compound & case & functional & remark & In 3d XPS binding energy shift vs. the mean over In atoms in the defect-free film [eV] \\
\hline
amorphous In-Zn oxide (In:Zn = 1:1) & In atom (neighbours O at 2.05, 2.11, 2.12, 2.22 and 2.41 Å; nearest metal Zn at 3.01 Å; 2.38 Å from the defect) at interstitial H (charge +1; as a hydroxyl; nearest metals In at 2.4 Å, Zn at 2.4 Å, In at 2.7 Å, Zn at 2.7 Å and In at 2.7 Å) & r2SCAN ΔSCF & not checked against measurements; a learned potential made the glass; without the cell's charged background, about 0.2 eV higher per unit of positive charge & 0.28 \\